According to hybrid DFT (HSE06), the Ca-Zn pair (Ca_Al–Zn_Al) in AlN (aluminum nitride) (charge -1, spin 1/2, about Cs symmetry, nucleus: N with 4 Al at 1.86 to 1.91 Å, 2.79 Å from the atom with the most spin, mean of 2 alike) has a smallest-magnitude principal value of the ¹⁴N hyperfine tensor of 0.96 MHz, a principal component of A(¹⁴N) with the second-largest magnitude of 0.97 MHz, a ¹⁴N hyperfine A-tensor eigenvalue with the largest absolute value of 8.12 MHz and a core spin-polarisation contribution to the ¹⁴N Fermi contact term of -2.21 MHz.

According to hybrid DFT (HSE06), Fe replacing B in cubic BN (charge -1, spin 2, about D2d symmetry, nucleus: N with 4 B at 1.54 to 1.57 Å, 3.99 Å from the atom with the most spin, mean of 8 alike) has a smallest-magnitude principal value of the ¹⁴N hyperfine tensor of 0.66 MHz, a principal component of A(¹⁴N) with the second-largest magnitude of 0.68 MHz, a ¹⁴N hyperfine A-tensor eigenvalue with the largest absolute value of 1.15 MHz and a core spin-polarisation contribution to the ¹⁴N Fermi contact term of -0.07 MHz.